[SevenNet-0+D3(BJ) (machine-learned potential)] chalcopyrite ZnSiSb₂, biaxial ε∥ = -0.5%, (100) plane: energy relative to the unstrained cell = 0.131 meV/atom, mean in-plane stress, positive in tension = -0.158 GPa
[DFT-PBEsol] magnesium mercury zinc sulfide MgHgZn₂S₄ (space group R3m), biaxial ε∥ = -1.2%, (0001) plane: energy relative to the unstrained cell = 2.236 meV/atom, mean in-plane stress, positive in tension = -1.404 GPa
[DFT-PBEsol] Y₃Ru₂Ni intermetallic (space group P4/mmm), biaxial ε∥ = -1%, (110) plane: energy relative to the unstrained cell = 2.205 meV/atom, mean in-plane stress, positive in tension = -1.929 GPa
[PET-OMAD-S (machine-learned potential)] BeZnTe2 (space group R3m), +1.5% biaxial strain in the (0001) plane: energy relative to the unstrained cell = 3.923 meV/atom, mean in-plane stress, positive in tension = 1.631 GPa